Computed values

Compound, Symmetry, System, Theory, Remark, Result
θ-Al2O3, C2/m, "+3.6% uniaxial strain along [100], other dimensions held", mBJ, -, hole mass (harmonic mean over directions) 4.410 m_e
YAu2GaAl, P4/nmm, -, SevenNet-l3i5 (machine-learned potential), -, energy of formation -0.68 eV per atom
Zr2P2Te, Immm, -, PET-OMat-S (machine-learned potential), -, bulk modulus 58 GPa
Sc4Po3Te, Pm-3m, -, MS2, -, density of states within about 0.2 eV of the Fermi level 0.778 states/eV per atom
NaHCl2, Pnnm, uniaxially strained by +4.5% along [010], DD-PBE0, -, calculated smallest direct gap 8.763 eV
TaNi3Si2, C2/m, -, r²SCAN-L, doubtful: it includes the strain energy of another functional's geometry, energy of formation -0.44 eV per atom
Mo4Fe, I4/m, -, MACE-MPA-0 (machine-learned potential), -, volume 15.0 Å³ per atom
UIrAl, P-62m, -, PBEsol, -, volume 18.1 Å³ per atom
2H-tantalum disulfide, -, uniaxially strained by -1.2% along [1-100], rVV10, -, "density of states within about 0.2 eV of the Fermi level 0.813 states/eV per atom; energy relative to the unstrained cell 1.453 meV/atom; uniaxial stress, positive in tension -2.007 GPa"
LaNi4Al3, R-3m, -, PBEsol, -, volume 14.8 Å³ per atom
BaZrPb2O6, P4mm, -, optPBE-vdW, -, volume 15.8 Å³ per atom
Mn5Pd, Amm2, -, r²SCAN+rVV10, -, calculated band gap 0.00 eV